Calculated properties

ordered Mg0.5Hg0.25Zn0.25S [No. 156], P = 2 GPa by PBEsol (remark: doubtful) -> mean electronic relative permittivity 5.689, long-wavelength refractive index (mean over directions) 2.385
ScGaAlN3 [No. 44], ε_[010] = -1.5%, uniaxial by PBEsol -> energy relative to the unstrained cell 1.952 meV/atom, uniaxial stress, positive in tension -4.256 GPa
ordered In0.75Ga0.25P0.75As0.25 [No. 38], ε_biax = +1% in the (001) plane by r2SCAN (remark: without LO-TO splitting) -> highest zone-center phonon 333 cm⁻¹
ordered In0.5Ga0.5SeI [No. 1] by HSE06+D3(BJ) -> volume 31.2 Å³ per atom